Computed values

When tetraisopropoxohafnium adsorbed on a full inhibitor layer of aniline (bound by aniline → C6H6N* + ½ H2; 1.9 per nm²), less one molecule per cell, on bare Ru(0001) (1.57 nm² cell) is calculated with r²SCAN+rVV10, the shortest distance from the molecule's O to the surface's Ru is 2.19 Å, the shortest distance from the molecule's Hf to an inhibitor's N is 2.17 Å, the height of the precursor's Hf above the undisturbed layer's top heavy atom is 0.9 Å and the net Bader charge of the adsorbed molecule is -0.04 e.